GFN1-xTB (tight binding) predicts that Pb5SSe4 (I4/mmm) has a modulus of rigidity (Hill average) of 47.26 GPa, a modulus of elasticity (Hill average) of 122.4 GPa, an elastic stiffness constant C11 of 163.2 GPa, an elastic stiffness constant C12 of 126.8 GPa, an elastic stiffness constant C13 of 4.46 GPa and an elastic stiffness constant C33 of 296.3 GPa.